DFT results

## initially bare anatase TiO2(001), after adsorbing 7.0 HF per nm², 1.28 nm² cell
RPBE//r²SCAN+rVV10 results
remark: a rebuilt layer, which a real surface needn't reach; the starting surface has a lower form
vacuum potential energy step change from the unmodified surface, relative to the deep-slab potential: 0.35 eV

## GaN(0001), with NH2 on three in four of the top Ga atoms and NH3 on the rest, after adsorbing 1.9 HCl per nm², 1.05 nm² cell
r²SCAN+rVV10 results
remark: a rebuilt layer, which a real surface needn't reach; the polar slab has an unscreened field
vacuum potential energy step change from the unmodified surface, relative to the deep-slab potential: 0.76 eV

## Si<sub>3</sub>N<sub>4</sub>(10-10) (β phase, clean surface + 1.5 adsorbed HBr per nm²), A = 1.32 nm² per surface cell
RPBE//r²SCAN+rVV10 results
remark: a rebuilt layer, which a real surface needn't reach
vacuum potential energy step change from the unmodified surface, relative to the deep-slab potential: -0.41 eV

## diamond(100)-(2×1), with one H on each dimer atom, after replacing 1.0 H per nm² by Br, A = 1.01 nm² per surface cell
RPBE//r²SCAN+rVV10 results
remark: r2SCAN+rVV10 missed its lab check on level shifts
vacuum potential energy step change from the unmodified surface, relative to the deep-slab potential: 0.45 eV

## initially bare 4H-SiC(11-20) slab + 3.7 I nm⁻², A = 1.07 nm² per surface cell
HSE06//r²SCAN+rVV10 results
remark: r2SCAN+rVV10 missed its lab check on level shifts
vacuum potential energy step change from the unmodified surface, relative to the deep-slab potential: -0.17 eV

## Br-substituted α-Al<sub>2</sub>O<sub>3</sub>(1-102) (initially bare, 6.6 O replaced per nm², 2 Br per replaced O), A = 1.22 nm² per surface cell
r²SCAN+rVV10 results
remark: a rebuilt layer, which a real surface needn't reach
vacuum potential energy step change from the unmodified surface, relative to the deep-slab potential: 1.83 eV

## initially bare tetragonal SrTiO3(001), SrO-ended, after replacing 7.4 O per nm² by S, 1.21 nm² cell
HSE06//r²SCAN+rVV10 results
remark: a rebuilt layer, which a real surface needn't reach
vacuum potential energy step change from the unmodified surface, relative to the deep-slab potential: 3.01 eV

## H-terminated Ge(110) (one H per top Ge atom) with 1.5 HCl per nm² adsorbed, A = 1.36 nm² per surface cell
rev-vdW-DF2//r²SCAN+rVV10 results
remark: a rebuilt layer, which a real surface needn't reach; r2SCAN+rVV10 missed its lab check on level shifts
vacuum potential energy step change from the unmodified surface, relative to the deep-slab potential: 0.42 eV

## initially bare InP(110), after adsorbing 4.1 N per nm², 1.47 nm² cell
r²SCAN+rVV10 results
remark: a rebuilt layer, which a real surface needn't reach; this method missed its lab check on level shifts
vacuum potential energy step change from the unmodified surface, relative to the deep-slab potential: -0.14 eV

## originally pristine wurtzite-type ZnO(10-10) surface carrying 6.0 H adatoms per nm², A = 1.34 nm² per surface cell
HSE06//r²SCAN+rVV10 results
vacuum potential energy step change from the unmodified surface, relative to the deep-slab potential: 0.49 eV

## OH-terminated MgO(111) (initial bridging hydroxyl density 13.1 nm⁻²) with HCl adsorbed at a coverage of 4.4 nm⁻², A = 0.92 nm² per surface cell
HSE06//r²SCAN+rVV10 results
remark: a rebuilt layer, which a real surface needn't reach
vacuum potential energy step change from the unmodified surface, relative to the deep-slab potential: 3.49 eV

## initially bare hexagonal La2O3(0001), after adsorbing 1.7 HCl per nm², 1.20 nm² cell
r²SCAN+rVV10 results
vacuum potential energy step change from the unmodified surface, relative to the deep-slab potential: 0.38 eV

## rearranged clean β-Ga<sub>2</sub>O<sub>3</sub>(010) + 10.2 adsorbed HCl per nm², A = 1.37 nm² per surface cell
RPBE//r²SCAN+rVV10 results
remark: a rebuilt layer, which a real surface needn't reach
vacuum potential energy step change from the unmodified surface, relative to the deep-slab potential: 0.36 eV

## S-adsorbed Si(100) (θ = 1.7 S/nm², clean starting surface: p(2×2), buckled dimers), A = 1.18 nm² per surface cell
HSE06//r²SCAN+rVV10 results
remark: r2SCAN+rVV10 missed its lab check on level shifts
vacuum potential energy step change from the unmodified surface, relative to the deep-slab potential: 0.14 eV